DFT results

At the DFT-r2SCAN level, the point defect Al_i in diamond cubic Si (in its lowest form at each charge) shows an isotropic principal value of the elastic dipole (positive if it expands the crystal) (charge +1, Fermi level at the valence band top) of 7.2 eV.